CsMgScSe3 in Cmcm, orthorhombic
functional: r²SCAN+rVV10
V/N: 28.8 A^3/atom

CoSiW in Ama2, orthorhombic
functional: r²SCAN
crystal density: 12.52 g/cm^3
formation energy ΔEcp relative to the most competing phases: -67 meV atom⁻¹
cohesive energy: 6.17 eV per atom
total density of states (TDOS) at EF: 0.22 per eV per atom

beta-vanadyl phosphate, (001) slab
functional: the study of adsorption in HSE06 (starting from r²SCAN's structures)
energy of adsorption of H2O from the Heyd–Scuseria–Ernzerhof (HSE06) functional: -0.96 eV
energy of adsorption of NH3 from the Heyd–Scuseria–Ernzerhof (HSE06) functional: -1.32 eV
E_ads(H2O) − E_ads(NH3) (HSE06): 0.36 eV

BeCaI4 in P21/c, monoclinic
functional: r²SCAN+rVV10
crystal density: 4.17 g/cm^3
formation energy ΔEcp relative to the most competing phases: 33 meV atom⁻¹
cohesive energy: 3.20 eV per atom

ordered In0.5Al0.5S in C2/c, monoclinic
functional: HSE
calculated E_gap: 2.16 eV

AsBa2LaO8Zr3 in P4/nmm, tetragonal, hydrogen interstitial (H(i))
functional: the study of a defect (r²SCAN, against HSE06's band edges)
mid-gap defect formation energy in the most favourable chemical-potential limit: 1.26 eV

PbSc2Se4 in Pnma, orthorhombic
functional: r²SCAN+rVV10
crystal density: 5.97 g/cm^3
formation energy ΔEcp relative to the most competing phases: 5 meV atom⁻¹
cohesive energy: 4.79 eV per atom
lab value: PbSc2Se4 (orthorhombic): density = 5.9808 g/cm³ (calculated from lattice parameters, X-ray diffraction)

double perovskite cesium sodium indium chloride, (210) slab
functional: r²SCAN+rVV10
surface energy: 0.34 J m-2

Pt2OS in P-4m2
functional: HSEsol
E_form: -0.56 eV per atom

AlB2-type manganese diboride
functional: r²SCAN+rVV10
E_form: -0.35 eV per atom
lab value: formation enthalpy = -94.14 kJ/mol, or -0.3252 eV/atom (298 K)

Zr2Sn in Pnma
functional: r²SCAN
incompressibility: 106 GPa

Li2CuPO4 in Pmn21
functional: HSE
calculated E_gap: 3.63 eV

Au2Ge8In22S44Zr in P-1, triclinic, spin-unpolarized
functional: r²SCANh
E_form: -0.62 eV per atom

CO4Sr2 in Pnma, orthorhombic, (111) slab
functional: band alignment in G0W0 (on r²SCAN's bands)
remark: about 0.4 eV less on a face of like energy
ionisation energy of the most stable surface (G₀W₀): 7.00 eV
EA (G0W0, most stable surface): -1.48 eV

CaZrP2 in P-3m1
functional: r²SCAN
E_form: -1.36 eV per atom

InO6Sc3 in R-3, rhombohedral
functional: HSE
calculated E_gap: 5.65 eV

GeSi4Th2Y in Cmcm, orthorhombic
functional: HSE
crystal density: 7.36 g/cm^3
formation energy ΔEcp relative to the most competing phases: 10 meV atom⁻¹

Al4O2(BO4)(BO3) in Cmc21
functional: r²SCAN+rVV10
E_form: -3.10 eV per atom
lab value: Al4O2(BO4)(BO3) (phase not stated): formation enthalpy = -1121.1 kcal/mol, or -3.241 eV/atom (298 K)

CaCuSb in P4/nmm, tetragonal
functional: PBEsol, with faces that a learned potential relaxed and DFT didn't
formation energy of a 5 nm nanoparticle from MLIP-relaxed slabs (no DFT relaxation): -0.518 eV per atom

Al4CaMgO8 in P21/m, monoclinic
functional: HSE
net magnetic moment μ: 0.00 μB/atom

AlNd2Rh2 in Immm, orthorhombic
functional: r²SCAN
V/N: 21.5 A^3/atom

Ni2Te in P4/nmm, tetragonal, (102) slab, spin-unpolarized
functional: r²SCAN
E_vac − EF: 4.37 eV

BC7K in Pm, monoclinic
functional: r²SCAN
E_form: -0.12 eV per atom

CuPrS2 in P21/c, monoclinic, (11-1) slab
functional: r²SCAN
surface energy: 0.51 J m-2

Ir3SrTe6 in P-31m, trigonal
functional: r²SCAN
E_form: -0.56 eV per atom

tellurantimony (antimony(III) telluride), orbitals: Sb Te
functional: r²SCAN+D4
calculated monolayer Eg,dir − Eg: 0.03 eV
isolated-layer ionization energy IE (work function if metallic): 5.09 eV
vacuum level offset ΔE_vac between the two sides of an isolated layer: 0.00 eV
calculated bandgap difference ΔEg (isolated layer minus bulk crystal): 0.56 eV
net sheet magnetisation of a free-standing layer: 0 μB per nm²

ScTc2Ti2 in R-3m, rhombohedral
functional: r²SCAN
incompressibility: 149 GPa

ordered MgHf0.5Ti0.5N2 in P2/m, monoclinic
functional: r²SCAN+rVV10
incompressibility: 209 GPa

monoclinic barium carbonate in P21/m, monoclinic, (001) slab
functional: r²SCAN+rVV10
valence band maximum below the vacuum level: 5.39 eV

Ti2Ag2Al in I4/mmm, (001) surface
functional: r²SCAN
surface energy: 0.96 J m-2

LaN5TaTi3 in Pmmn, orthorhombic, (106) slab
functional: r²SCAN
E_vac − EF: 2.89 eV

FeGa4 in P4/mmm, tetragonal, (110) slab
functional: r²SCAN
surface energy: 0.58 J m-2